Relaxed structures from a DFT study of Ir on Ge's site in Ge4Se3S (P-1)

They can include metastable forms and reference structures, such as a clean host or a free molecule. Learned potentials proposed many of the starting structures, and made any amorphous part.

A periodic cell (Ge31IrS8Se24, charge +1), relaxed in r2SCAN+rVV10 with forces of up to 0.11 eV/Å left:
64
Lattice="-11.7588 0.0165 -0.0215 3.5389 -2.9523 -10.8487 -3.7098 -11.5476 0.0072" pbc="T T T"
Ir -0.236 -13.227 -10.466
Se -2.488 -13.787 -9.467
Ge -5.729 -13.466 -9.497
Se -0.141 -10.899 -9.479
Ge -9.357 -10.549 -9.526
Ge -6.897 -7.771 -9.5
Ge -1.07 -7.699 -9.514
Ge 1.354 -4.796 -9.505
Ge -3.417 -10.598 -9.386
Ge -4.382 -4.907 -9.388
Se -8.193 -13.897 -9.273
Se -6.921 -5.258 -9.297
Se -5.928 -10.947 -9.176
Se -3.565 -8.067 -9.181
Se -9.428 -8.043 -9.236
Se -1.138 -5.171 -9.196
Se -7.636 -2.185 -8.011
S -8.924 -10.93 -7.168
S -9.936 -5.107 -7.175
Ge -9.013 -13.351 -6.969
S -2.907 -10.987 -7.04
Se -0.606 -8.126 -7.03
Se -6.527 -8.032 -6.987
S -4.006 -5.177 -7.012
Ge -7.568 -4.546 -6.986
Se -1.54 -2.283 -7.009
Ge -2.689 -13.4 -6.888
Ge -12.26 -10.69 -6.922
Ge -9.864 -7.549 -6.764
Ge -6.523 -10.584 -6.718
Ge -3.987 -7.601 -6.68
Ge -1.591 -4.813 -6.694
Ge -7.976 -6.922 -4.098
Ge -5.434 -3.967 -4.147
Ge -9.004 -1.157 -4.144
Ge -3.072 -1.138 -4.09
Ge -10.382 -9.697 -4.031
Ge -4.324 -9.748 -4.028
Ge -2.06 -6.932 -4.014
Ge 0.377 -3.841 -4.002
Se -10.201 -12.243 -3.841
Se -5.426 -6.526 -3.776
Se -11.322 -6.391 -3.762
S -8.972 -3.554 -3.777
S -7.983 -9.328 -3.7
S -3.029 -3.554 -3.747
Se -4.271 -12.212 -3.54
S -2.045 -9.34 -3.435
Se -4.988 -9.275 -1.558
Se -8.406 -6.47 -1.605
Se -2.495 -6.354 -1.579
Se -5.975 -3.591 -1.647
Se -9.304 -0.76 -1.602
Se -3.587 -0.685 -1.629
Se -10.954 -9.313 -1.482
Se -11.872 -3.385 -1.47
Ge -8.484 -3.942 -1.395
Ge -2.652 -3.809 -1.352
Ge -7.554 -9.719 -1.312
Ge -10.927 -6.762 -1.254
Ge -6.074 -1.079 -1.334
Ge -5.003 -6.674 -1.24
Ge -13.413 -9.911 -1.126
Ge 0.042 -0.884 -1.059

A periodic cell (Ge31IrS8Se24, charge -1), relaxed in r2SCAN+rVV10 with forces of up to 0.26 eV/Å left:
64
Lattice="-11.7588 0.0165 -0.0215 3.5389 -2.9523 -10.8487 -3.7098 -11.5476 0.0072" pbc="T T T"
Ir -0.197 -13.143 -10.478
Ge -5.689 -13.47 -9.483
Ge -9.402 -10.459 -9.516
Ge -6.888 -7.725 -9.532
Ge -1.002 -7.718 -9.524
Ge 1.358 -4.771 -9.514
Se -2.473 -13.744 -9.444
Ge -3.388 -10.604 -9.383
Ge -4.356 -4.863 -9.407
Se -0.135 -10.676 -9.327
Se -6.91 -5.211 -9.288
Se -8.168 -13.874 -9.242
Se -5.901 -10.949 -9.173
Se -3.512 -8.07 -9.202
Se -9.398 -7.933 -9.238
Se -1.13 -5.129 -9.217
Se -11.328 -13.635 -7.996
S -8.89 -10.877 -7.15
S -9.895 -5.039 -7.147
S -2.899 -10.94 -7.035
Se -6.498 -8.009 -7.021
Se -0.601 -7.964 -6.99
S -3.985 -5.186 -7.029
Ge -7.541 -4.451 -6.969
Se -1.53 -2.253 -6.991
Ge -2.672 -13.361 -6.862
Ge -9.005 -13.289 -6.938
Ge -12.251 -10.538 -6.86
Ge -6.5 -10.565 -6.72
Ge -3.96 -7.605 -6.712
Ge -9.836 -7.46 -6.74
Ge -1.564 -4.8 -6.718
Ge -2.067 -7.082 -4.064
Ge -8.025 -6.892 -4.064
Ge -11.336 -4.02 -4.1
Ge -5.421 -3.926 -4.101
Ge -9.095 -1.183 -4.087
Ge -3.033 -1.171 -4.121
Ge -4.373 -9.892 -4.05
Ge -10.473 -9.699 -3.983
Se -10.267 -12.266 -3.88
Se -11.298 -6.622 -3.879
Se -5.462 -6.502 -3.793
S -8.921 -3.606 -3.828
S -3.009 -3.59 -3.754
S -8.041 -9.297 -3.702
Se -4.317 -12.297 -3.518
S -2.086 -9.472 -3.481
Se -11.712 -3.794 -1.662
Se -3.645 -0.671 -1.671
Se -4.99 -9.272 -1.554
Se -2.517 -6.495 -1.621
Se -8.462 -6.441 -1.595
Se -5.97 -3.557 -1.63
Se -9.38 -0.854 -1.556
Se -11.021 -9.336 -1.466
Ge -2.438 -3.95 -1.394
Ge -8.505 -3.91 -1.443
Ge -6.146 -1.035 -1.384
Ge -7.571 -9.727 -1.33
Ge -11.027 -6.663 -1.327
Ge -5.02 -6.708 -1.289
Ge -13.469 -10.028 -1.138
Ge -0.109 -0.869 -0.625

A periodic cell (Ge31IrS8Se24, charge -1, atomic moments summing to 1.5 μB), relaxed in r2SCAN+rVV10 with forces of up to 0.13 eV/Å left:
64
Lattice="-11.7588 0.0165 -0.0215 3.5389 -2.9523 -10.8487 -3.7098 -11.5476 0.0072" pbc="T T T"
Ir -0.288 -13.174 -10.435
Ge -9.387 -10.503 -9.556
Ge -6.907 -7.754 -9.563
Ge -5.697 -13.497 -9.477
Ge -1.045 -7.712 -9.522
Ge 1.291 -4.726 -9.531
Se -2.594 -13.763 -9.369
Se -0.141 -10.788 -9.387
Ge -3.39 -10.621 -9.39
Ge -4.409 -4.884 -9.421
Se -8.205 -13.886 -9.269
Se -6.953 -5.245 -9.284
Se -5.9 -10.969 -9.192
Se -3.538 -8.086 -9.196
Se -9.418 -7.991 -9.245
Se -1.184 -5.173 -9.2
Se -11.386 -13.692 -7.976
S -8.898 -10.925 -7.186
S -9.951 -5.083 -7.185
Ge -9.029 -13.338 -6.96
S -2.913 -10.974 -7.037
Se -0.61 -8.053 -7.007
Se -6.514 -8.041 -7.036
S -4.03 -5.194 -7.037
Ge -7.6 -4.506 -6.964
Se -1.634 -2.271 -6.966
Ge -12.261 -10.627 -6.882
Ge -2.764 -13.4 -6.832
Ge -6.509 -10.591 -6.732
Ge -3.987 -7.615 -6.701
Ge -9.865 -7.506 -6.749
Ge -1.626 -4.814 -6.695
Ge -10.302 -9.675 -4.062
Ge -7.912 -6.894 -4.139
Ge -5.424 -3.915 -4.112
Ge -9.104 -1.097 -4.07
Ge -3.033 -1.128 -4.063
Ge -4.284 -9.813 -4.001
Ge -2.024 -7.075 -4.045
Ge 0.362 -3.952 -4.006
Se -10.251 -12.25 -3.901
Se -11.272 -6.531 -3.853
S -7.857 -9.301 -3.801
Se -5.38 -6.485 -3.811
S -8.988 -3.533 -3.818
S -3.035 -3.546 -3.728
Se -4.282 -12.251 -3.452
S -2.015 -9.419 -3.407
Se -8.358 -6.426 -1.658
Se -10.712 -9.38 -1.586
Se -2.483 -6.438 -1.609
Se -11.799 -3.635 -1.559
Se -5.997 -3.541 -1.641
Se -3.651 -0.621 -1.632
Se -4.998 -9.27 -1.549
Ge -8.515 -3.902 -1.454
Se -9.335 -0.771 -1.524
Ge -7.629 -9.643 -1.395
Ge -6.147 -1.013 -1.4
Ge -10.857 -6.871 -1.342
Ge -4.983 -6.703 -1.285
Ge -2.525 -3.909 -1.35
Ge -13.453 -9.905 -0.894
Ge -0.004 -0.858 -0.782

A periodic cell (Ge31IrS8Se24, charge -3), relaxed in r2SCAN+rVV10:
64
Lattice="-11.7588 0.0165 -0.0215 3.5389 -2.9523 -10.8487 -3.7098 -11.5476 0.0072" pbc="T T T"
Ge -6.925 -7.624 -9.554
Ge -9.321 -10.543 -9.498
Ge -0.989 -7.761 -9.498
Ge 1.382 -4.772 -9.47
Ge -5.767 -13.546 -9.437
Ge -3.362 -10.671 -9.43
Ge -4.512 -4.797 -9.419
Se -2.485 -13.827 -9.304
Se -0.043 -10.905 -9.313
Se -5.881 -11 -9.191
Se -3.498 -8.129 -9.216
Se -9.42 -7.989 -9.23
Se -1.133 -5.21 -9.213
Se -8.291 -13.84 -9.129
Se -7.012 -5.141 -9.125
Se -7.605 -2.197 -7.248
S -2.855 -11.032 -7.074
S -8.864 -10.911 -7.1
S -4.01 -5.207 -7.055
S -9.959 -5.085 -7.072
Se -0.606 -8.055 -6.988
Se -6.483 -8.041 -7.048
Se -1.629 -2.301 -6.954
Ge -12.208 -10.677 -6.844
Ge 0.977 -1.914 -6.808
Ge -8.915 -13.327 -6.652
Ge -6.476 -10.578 -6.726
Ge -3.965 -7.616 -6.734
Ge -9.874 -7.499 -6.722
Ge -1.611 -4.844 -6.722
Ge -7.589 -4.604 -6.629
Ge -4.212 -9.862 -4.307
Ge -7.959 -6.844 -4.169
Ge -6.792 -12.623 -4.081
Ge -10.329 -9.673 -4.095
Ge -2.004 -7.089 -4.146
Ge -11.377 -4.018 -4.061
Ge -5.461 -3.823 -4.101
Ge -9.099 -1.092 -4.05
Se -10.246 -12.251 -3.881
S -7.891 -9.266 -3.898
Se -11.24 -6.621 -3.882
Se -5.421 -6.378 -3.912
S -8.982 -3.549 -3.818
S -3.074 -3.493 -3.747
Se -4.303 -12.259 -3.589
S -1.999 -9.424 -3.57
Se -5.112 -9.188 -1.931
Se -2.501 -6.458 -1.695
Se -8.352 -6.387 -1.661
Se -3.689 -0.554 -1.651
Se -10.584 -9.434 -1.624
Se -11.784 -3.733 -1.638
Se -6.032 -3.507 -1.63
Ge -7.732 -9.568 -1.499
Se -9.413 -0.731 -1.548
Ge -10.831 -6.923 -1.357
Ge -5.004 -6.709 -1.437
Ge -2.489 -3.935 -1.388
Ge -8.566 -3.836 -1.448
Ge -6.192 -0.954 -1.379
Ge -13.647 -9.742 -0.976
Ge -0.219 -0.699 -0.91
Ir -4.054 -10.04 -0.016

A periodic cell (Ge31IrS8Se24, charge -2, atomic moments summing to 0.7 μB), relaxed in r2SCAN+rVV10 with forces of up to 0.20 eV/Å left:
64
Lattice="-11.7588 0.0165 -0.0215 3.5389 -2.9523 -10.8487 -3.7098 -11.5476 0.0072" pbc="T T T"
Ir -0.286 -13.14 -10.426
Ge -9.416 -10.477 -9.567
Ge -6.9 -7.736 -9.571
Ge -5.679 -13.512 -9.481
Ge -1.02 -7.729 -9.524
Ge 1.279 -4.743 -9.509
Ge -3.375 -10.636 -9.4
Ge -4.413 -4.883 -9.441
Se -8.207 -13.89 -9.277
Se -2.61 -13.767 -9.349
Se -0.149 -10.691 -9.31
Se -6.952 -5.226 -9.273
Se -5.888 -10.977 -9.207
Se -3.516 -8.101 -9.207
Se -9.403 -7.964 -9.25
Se -1.197 -5.158 -9.198
Se -11.404 -13.66 -7.97
S -8.888 -10.909 -7.194
Se -6.496 -8.047 -7.051
S -9.941 -5.067 -7.144
Ge -9.042 -13.317 -6.974
S -2.914 -10.957 -7.041
Se -0.607 -7.987 -6.989
S -4.038 -5.2 -7.049
Se -1.65 -2.26 -6.969
Ge -7.597 -4.478 -6.948
Ge -2.776 -13.383 -6.81
Ge -12.263 -10.568 -6.839
Ge -6.5 -10.601 -6.747
Ge -3.974 -7.62 -6.714
Ge -9.852 -7.483 -6.731
Ge -1.638 -4.81 -6.7
Ge -10.3 -9.683 -4.069
Ge -2.016 -7.129 -4.058
Ge -7.911 -6.873 -4.132
Ge -11.362 -4.026 -4.067
Ge -5.418 -3.883 -4.081
Ge -3.029 -1.105 -4.075
Ge -4.28 -9.835 -4.001
Ge -9.134 -1.096 -4.03
Se -10.266 -12.266 -3.929
Se -11.245 -6.631 -3.901
S -7.843 -9.281 -3.818
Se -5.381 -6.464 -3.808
S -8.962 -3.552 -3.836
S -3.026 -3.53 -3.729
Se -4.302 -12.261 -3.48
S -2.009 -9.451 -3.413
Se -8.363 -6.419 -1.658
Se -10.672 -9.41 -1.605
Se -2.485 -6.469 -1.619
Se -11.717 -3.787 -1.643
Se -6.002 -3.514 -1.624
Se -3.684 -0.595 -1.647
Se -4.995 -9.256 -1.542
Ge -8.531 -3.878 -1.467
Se -9.375 -0.829 -1.509
Ge -7.655 -9.625 -1.417
Ge -10.864 -6.873 -1.372
Ge -2.427 -3.937 -1.376
Ge -6.193 -0.975 -1.427
Ge -4.976 -6.706 -1.295
Ge -13.48 -9.982 -0.835
Ge -0.14 -0.836 -0.607

A periodic cell (Ge31IrS8Se24, atomic moments summing to 0.7 μB), relaxed in r2SCAN+rVV10 with forces of up to 0.14 eV/Å left:
64
Lattice="-11.7588 0.0165 -0.0215 3.5389 -2.9523 -10.8487 -3.7098 -11.5476 0.0072" pbc="T T T"
Ir -0.29 -13.247 -10.448
Ge -9.364 -10.557 -9.568
Ge -5.723 -13.502 -9.502
Se -0.142 -10.907 -9.47
Ge -6.911 -7.777 -9.533
Ge -1.078 -7.714 -9.51
Ge 1.29 -4.778 -9.494
Se -2.609 -13.816 -9.386
Ge -3.411 -10.622 -9.403
Ge -4.43 -4.909 -9.416
Se -8.226 -13.899 -9.295
Se -6.965 -5.268 -9.284
Se -5.921 -10.973 -9.211
Se -9.435 -8.058 -9.248
Se -3.565 -8.089 -9.191
Se -1.191 -5.199 -9.183
Se -7.698 -2.203 -7.996
S -8.907 -10.953 -7.205
S -9.969 -5.131 -7.166
S -2.917 -11.006 -7.057
Ge -9.046 -13.367 -6.989
Se -6.528 -8.058 -7.015
Se -0.61 -8.139 -7.024
S -4.055 -5.191 -7.033
Ge -7.61 -4.558 -6.965
Se -1.658 -2.279 -6.987
Ge -12.265 -10.713 -6.918
Ge 0.921 -1.881 -6.866
Ge -9.87 -7.566 -6.76
Ge -6.51 -10.612 -6.747
Ge -4.001 -7.616 -6.692
Ge -1.654 -4.816 -6.69
Ge -12.745 -12.639 -4.108
Ge -6.781 -12.643 -4.066
Ge -10.276 -9.665 -4.068
Ge -7.897 -6.907 -4.148
Ge -5.436 -3.935 -4.138
Ge -4.253 -9.717 -4.006
Ge -2.023 -6.986 -4.022
Ge 0.357 -3.844 -3.994
Se -10.202 -12.236 -3.892
S -7.842 -9.315 -3.783
Se -5.372 -6.496 -3.791
Se -11.288 -6.396 -3.777
S -8.998 -3.514 -3.802
S -3.044 -3.512 -3.746
Se -4.262 -12.189 -3.527
S -1.997 -9.335 -3.385
Se -8.331 -6.434 -1.659
Se -5.995 -3.552 -1.651
Se -10.714 -9.36 -1.585
Se -4.984 -9.271 -1.551
Se -2.466 -6.334 -1.593
Se -9.287 -0.737 -1.574
Se -3.609 -0.634 -1.627
Se -11.883 -3.369 -1.465
Ge -7.596 -9.649 -1.383
Ge -8.499 -3.913 -1.431
Ge -2.652 -3.799 -1.351
Ge -6.103 -1.027 -1.385
Ge -10.82 -6.866 -1.295
Ge -4.966 -6.682 -1.245
Ge 0.062 -0.838 -1.044
Ge -13.409 -9.863 -0.888

A periodic cell (Ge31IrS8Se24, charge +1), relaxed in r2SCAN+rVV10:
64
Lattice="-11.7588 0.0165 -0.0215 3.5389 -2.9523 -10.8487 -3.7098 -11.5476 0.0072" pbc="T T T"
Ge -6.973 -7.695 -9.585
Ge -5.757 -13.463 -9.512
Ge -4.46 -4.818 -9.475
Ge -1.026 -7.797 -9.375
Ge 1.42 -4.787 -9.398
Se -8.292 -13.813 -9.311
Ge -11.743 -13.163 -9.28
Se -6.995 -5.151 -9.283
Se -5.791 -10.947 -9.205
Ge -9.51 -10.599 -9.216
Ge -3.237 -10.581 -9.249
Se -3.547 -8.055 -9.229
Se -9.488 -8.041 -9.199
Se -1.076 -5.237 -9.153
Se -2.456 -13.765 -9.121
Se -0.095 -10.85 -8.225
Se -6.519 -8.02 -7.089
S -9.895 -5.154 -7.073
S -4.069 -5.127 -7.096
S -8.714 -10.985 -7.005
Se -7.486 -2.347 -6.973
Se -1.69 -2.231 -7.01
S -2.98 -10.841 -6.771
Se -0.692 -7.97 -6.791
Ge -4.017 -7.553 -6.766
Ge -7.481 -4.866 -6.776
Ge -4.949 -1.882 -6.811
Ge -6.369 -10.543 -6.733
Ge -9.902 -7.54 -6.718
Ge -1.692 -4.771 -6.681
Ge -2.906 -13.292 -6.641
Ir -12.595 -10.273 -5.825
Ge -12.517 -12.491 -4.371
Ge -10.444 -9.958 -4.359
Ge -4.459 -9.807 -4.35
Ge -8.024 -6.914 -4.267
Ge -2.048 -6.814 -4.262
Ge -5.467 -3.995 -4.179
Ge 0.402 -3.843 -4.198
Ge -3.11 -1.209 -4.195
S -8.094 -9.358 -3.993
S -2.011 -9.332 -3.973
S -8.968 -3.359 -3.971
Se -4.317 -12.309 -3.856
Se -5.477 -6.53 -3.905
Se -11.301 -6.385 -3.881
Se -10.088 -12.351 -3.847
S -3.072 -3.61 -3.818
Se -10.862 -9.331 -1.936
Se -9.439 -0.61 -1.92
Se -4.981 -9.379 -1.814
Se -8.428 -6.373 -1.758
Se -2.54 -6.51 -1.711
Se -5.98 -3.618 -1.679
Se -11.861 -3.55 -1.704
Se -3.543 -0.68 -1.687
Ge -13.316 -9.676 -1.577
Ge -7.507 -9.691 -1.583
Ge -8.528 -3.823 -1.557
Ge -2.634 -3.964 -1.45
Ge -5.056 -6.872 -1.426
Ge -10.903 -6.809 -1.416
Ge -0.164 -1.027 -1.374
Ge -6.017 -1.105 -1.297

A periodic cell (Ge31IrS8Se24, charge -1), relaxed in r2SCAN+rVV10 with forces of up to 0.13 eV/Å left:
64
Lattice="-11.7588 0.0165 -0.0215 3.5389 -2.9523 -10.8487 -3.7098 -11.5476 0.0072" pbc="T T T"
Ge -5.901 -13.51 -9.575
Ge -6.99 -7.768 -9.54
Ge -4.513 -4.887 -9.457
Ge 1.389 -4.81 -9.376
Se -8.403 -13.89 -9.293
Ge -11.82 -13.196 -9.266
Se -6.009 -10.987 -9.323
Ge -3.424 -10.664 -9.338
Ge -1.023 -7.868 -9.332
Ge -9.605 -10.652 -9.167
Se -3.557 -8.103 -9.236
Se -1.101 -5.288 -9.155
Se -7.033 -5.226 -9.237
Se -2.531 -13.807 -9.13
Se -9.484 -8.1 -9.114
Se -0.228 -10.895 -8.195
Se -6.475 -8.111 -7.054
S -4.08 -5.2 -7.093
Se -1.816 -2.286 -7.061
S -8.757 -11.054 -6.992
S -3.306 -10.884 -6.956
S -9.941 -5.142 -7.047
Se -7.564 -2.376 -6.949
Ge -6.294 -10.664 -6.799
Se -0.706 -7.997 -6.761
Ge -3.977 -7.633 -6.767
Ge -5.021 -1.921 -6.77
Ge -3.066 -13.229 -6.667
Ge -7.539 -4.882 -6.731
Ge -1.717 -4.804 -6.695
Ge -9.889 -7.544 -6.592
Ir -0.943 -10.334 -5.76
Ge -10.519 -9.87 -4.787
Ge -12.498 -12.389 -4.346
Ge -7.787 -7.091 -4.194
Ge -1.984 -6.807 -4.246
Ge 0.375 -3.795 -4.172
Ge -4.596 -9.635 -4.105
Ge -5.451 -3.927 -4.128
Ge -3.155 -1.108 -4.103
S -9.012 -3.301 -3.977
Se -10.084 -12.313 -3.906
S -2.022 -9.301 -3.943
Se -11.239 -6.32 -3.901
Se -4.37 -12.185 -3.821
S -7.512 -9.391 -3.782
Se -5.313 -6.457 -3.832
S -3.077 -3.531 -3.779
Se -10.717 -9.305 -2.028
Se -9.421 -0.551 -1.902
Se -8.353 -6.357 -1.75
Se -2.409 -6.428 -1.669
Se -11.85 -3.477 -1.661
Se -6 -3.541 -1.652
Ge -13.149 -9.594 -1.567
Se -4.727 -9.32 -1.562
Ge -8.535 -3.813 -1.58
Se -3.543 -0.649 -1.607
Ge -7.309 -9.61 -1.459
Ge -10.828 -6.853 -1.435
Ge -2.599 -3.896 -1.419
Ge -6.06 -0.984 -1.376
Ge -0.148 -0.953 -1.366
Ge -4.902 -6.79 -1.342

A periodic cell (Ge31IrS8Se24, charge -1, atomic moments summing to 1.5 μB), relaxed in r2SCAN+rVV10 with forces of up to 0.14 eV/Å left:
64
Lattice="-11.7588 0.0165 -0.0215 3.5389 -2.9523 -10.8487 -3.7098 -11.5476 0.0072" pbc="T T T"
Ge -6.978 -7.707 -9.562
Ge -5.828 -13.464 -9.515
Ge -4.487 -4.834 -9.456
Ge -1.023 -7.718 -9.4
Ge 1.413 -4.763 -9.383
Se -8.348 -13.836 -9.269
Ge -11.781 -13.153 -9.273
Ge -3.344 -10.598 -9.294
Se -5.917 -10.941 -9.242
Ge -9.555 -10.602 -9.191
Se -3.547 -8.051 -9.225
Se -7.01 -5.166 -9.237
Se -1.101 -5.149 -9.199
Se -2.477 -13.772 -9.079
Se -9.479 -8.052 -9.133
Se -0.171 -10.825 -8.242
Se -6.496 -8.044 -7.066
S -4.042 -5.155 -7.086
S -8.745 -10.983 -6.982
S -9.899 -5.135 -7.038
Se -1.765 -2.239 -7.01
S -3.154 -10.834 -6.869
Se -0.71 -7.849 -6.86
Se -7.534 -2.34 -6.949
Ge -3.988 -7.579 -6.755
Ge -6.343 -10.576 -6.738
Ge -7.502 -4.864 -6.702
Ge -1.66 -4.792 -6.695
Ge -4.991 -1.87 -6.744
Ge -3.017 -13.221 -6.593
Ge -9.948 -7.522 -6.636
Ir -0.935 -10.239 -5.835
Ge -12.578 -12.417 -4.648
Ge -10.548 -9.963 -4.649
Ge -2.035 -6.81 -4.187
Ge -11.231 -3.921 -4.193
Ge -4.605 -9.675 -4.131
Ge -7.878 -7.049 -4.137
Ge -5.475 -3.946 -4.118
Ge -3.2 -1.12 -4.092
S -2.048 -9.294 -3.979
Se -10.135 -12.346 -3.933
Se -11.29 -6.45 -3.851
S -8.908 -3.685 -3.895
Se -4.411 -12.206 -3.821
S -7.651 -9.386 -3.837
Se -5.374 -6.472 -3.829
S -3.09 -3.544 -3.781
Se -10.77 -9.407 -2.047
Se -9.444 -0.629 -2.022
Se -11.841 -3.531 -1.69
Ge -13.222 -9.716 -1.613
Se -4.809 -9.333 -1.585
Se -8.35 -6.521 -1.64
Se -2.454 -6.445 -1.646
Ge -8.554 -3.949 -1.571
Se -6.007 -3.574 -1.648
Se -3.59 -0.665 -1.608
Ge -7.393 -9.634 -1.502
Ge -10.837 -6.953 -1.394
Ge -2.598 -3.892 -1.433
Ge -6.118 -1.021 -1.382
Ge -0.115 -1.011 -1.378
Ge -4.956 -6.803 -1.344

A periodic cell (Ge31IrS8Se24, charge -3), relaxed in r2SCAN+rVV10 with forces of up to 0.14 eV/Å left:
64
Lattice="-11.7588 0.0165 -0.0215 3.5389 -2.9523 -10.8487 -3.7098 -11.5476 0.0072" pbc="T T T"
Ge -5.921 -13.464 -9.616
Ge -6.98 -7.735 -9.548
Ge -1.006 -7.668 -9.454
Ge -4.506 -4.85 -9.49
Ge -3.432 -10.586 -9.392
Ge 1.404 -4.702 -9.422
Se -8.412 -13.867 -9.286
Ge -11.806 -13.104 -9.299
Se -6.018 -10.93 -9.332
Se -3.537 -8.025 -9.265
Se -1.115 -5.085 -9.272
Ge -9.603 -10.603 -9.173
Se -7.02 -5.191 -9.245
Se -2.501 -13.723 -9.148
Se -9.469 -8.054 -9.114
Se -0.231 -10.792 -8.22
Se -6.443 -8.09 -7.065
S -4.01 -5.187 -7.122
S -9.916 -5.043 -7.073
Se -1.842 -2.227 -7.104
S -8.745 -11.015 -7.007
S -3.343 -10.79 -7.011
Se -7.558 -2.323 -6.975
Se -0.724 -7.74 -6.948
Ge -6.222 -10.636 -6.804
Ge -3.94 -7.61 -6.778
Ge -1.635 -4.807 -6.76
Ge -3.113 -13.147 -6.653
Ge -7.524 -4.832 -6.721
Ge -5.002 -1.862 -6.741
Ge -9.991 -7.444 -6.603
Ir -0.908 -10.209 -5.799
Ge -12.694 -12.367 -4.789
Ge -10.529 -9.901 -4.811
Ge -1.999 -6.84 -4.182
Ge -11.117 -3.956 -4.21
Ge -6.957 -12.615 -4.084
Ge -4.66 -9.618 -4.081
Ge -7.836 -7.111 -4.086
Ge -5.509 -3.89 -4.115
Se -10.157 -12.359 -3.968
S -2.001 -9.278 -3.962
Se -11.267 -6.483 -3.865
S -8.804 -3.907 -3.864
Se -4.436 -12.149 -3.84
S -7.448 -9.435 -3.768
Se -5.354 -6.444 -3.838
S -3.108 -3.505 -3.812
Se -9.448 -0.607 -1.968
Se -10.715 -9.423 -1.941
Se -2.426 -6.395 -1.654
Se -11.804 -3.496 -1.72
Ge -13.176 -9.696 -1.569
Se -8.296 -6.64 -1.57
Ge -8.511 -4.056 -1.572
Se -5.983 -3.583 -1.638
Se -3.594 -0.685 -1.601
Se -4.72 -9.293 -1.526
Ge -2.56 -3.842 -1.48
Ge -6.155 -0.99 -1.475
Ge -7.309 -9.654 -1.44
Ge -10.804 -6.998 -1.356
Ge -4.922 -6.758 -1.351
Ge -0.096 -0.972 -1.393

A periodic cell (Ge31IrS8Se24, charge -2, atomic moments summing to 0.7 μB), relaxed in r2SCAN+rVV10 with forces of up to 0.18 eV/Å left:
64
Lattice="-11.7588 0.0165 -0.0215 3.5389 -2.9523 -10.8487 -3.7098 -11.5476 0.0072" pbc="T T T"
Ge -5.908 -13.478 -9.583
Ge -6.974 -7.718 -9.556
Ge -4.507 -4.847 -9.466
Ge -3.421 -10.608 -9.371
Ge -1.008 -7.739 -9.419
Ge 1.401 -4.735 -9.413
Se -8.405 -13.859 -9.275
Ge -11.817 -13.135 -9.286
Se -6.008 -10.95 -9.326
Se -3.538 -8.047 -9.254
Ge -9.587 -10.607 -9.201
Se -7.023 -5.18 -9.234
Se -1.103 -5.162 -9.223
Se -2.514 -13.748 -9.121
Se -9.466 -8.058 -9.141
Se -0.219 -10.811 -8.252
Se -6.456 -8.079 -7.069
S -4.033 -5.175 -7.105
S -9.932 -5.078 -7.068
Se -1.81 -2.245 -7.066
S -8.756 -10.997 -7.013
S -3.307 -10.818 -6.987
Se -7.571 -2.321 -6.954
Se -0.691 -7.823 -6.883
Ge -6.262 -10.622 -6.808
Ge -3.952 -7.601 -6.772
Ge -7.543 -4.835 -6.699
Ge -1.659 -4.788 -6.721
Ge -5.017 -1.852 -6.739
Ge -3.08 -13.162 -6.633
Ge -9.926 -7.474 -6.631
Ir -0.911 -10.212 -5.834
Ge -10.51 -9.853 -4.839
Ge -12.536 -12.346 -4.691
Ge -1.992 -6.835 -4.194
Ge -11.205 -3.934 -4.216
Ge -6.938 -12.644 -4.086
Ge -4.707 -9.619 -4.088
Ge -7.82 -7.099 -4.113
Ge -5.504 -3.903 -4.115
Se -10.11 -12.323 -3.967
S -2.01 -9.28 -3.98
Se -11.254 -6.456 -3.872
S -8.884 -3.729 -3.912
Se -4.442 -12.158 -3.844
S -7.455 -9.424 -3.782
Se -5.343 -6.442 -3.831
S -3.113 -3.523 -3.8
Se -9.434 -0.629 -2.059
Se -10.707 -9.399 -1.988
Se -2.423 -6.421 -1.658
Se -11.829 -3.5 -1.714
Ge -13.158 -9.706 -1.624
Se -8.318 -6.558 -1.626
Ge -8.541 -3.983 -1.596
Se -6.007 -3.56 -1.646
Se -3.599 -0.675 -1.603
Se -4.736 -9.304 -1.535
Ge -2.578 -3.871 -1.46
Ge -7.321 -9.645 -1.444
Ge -10.816 -6.969 -1.381
Ge -6.15 -0.983 -1.442
Ge -0.099 -0.985 -1.416
Ge -4.92 -6.77 -1.344
